Calculated properties

Compound; Case; Theory; Remark; Surface-normal component of the infrared intensity per cell [km/mol]
a-SiO2 surface at a coverage of 4.1 OH/nm²; "band of the C-C stretch of CH3 bonded to C (mixed with the N-C stretch of CH2 bonded to C and N; the lower in wavenumber of 2 such; 2 modes per cell) at the reacting site after the step O-H* + O-Hf(NEtMe)3* → (O)2Hf(NEtMe)2* + HNEtMe (earlier: Hf(NEtMe)4 binds at O-H and loses NEtMe as HNEtMe), 1.5 nm² cell"; rev-vdW-DF2; "not checked against measurements; one small patch, and a learned potential made the glass; the product may have lower forms"; 40